PBEsol on rescaled r²SCAN geometries run on orthorhombic TiSi2 in #70, interstitial Ar atom, Ar occupying the site of a dislodged Si atom, at 1 bar Ar partial pressure, if no compound precipitates (remark: not checked against measurements; the small cell strains the interstitial, raising its energy) finished: log10 of the equilibrium concentration of dissolved Ar in atoms per host atom at 100 °C = -122.7, log10 of the equilibrium concentration of dissolved Ar in atoms per host atom at 400 °C = -71.1, log10 of the equilibrium concentration of dissolved Ar in atoms per host atom at 800 °C = -47.1
PBEsol on rescaled r²SCAN geometries run on hexagonal Ti5Si3 in #193, interstitial Ar atom, in equilibrium with argon at 1 bar, assuming no compound precipitates (remark: not checked against measurements) finished: log10 of the equilibrium concentration of dissolved Ar in atoms per host atom at 100 °C = -68.0, log10 of the equilibrium concentration of dissolved Ar in atoms per host atom at 400 °C = -41.0, log10 of the equilibrium concentration of dissolved Ar in atoms per host atom at 800 °C = -28.5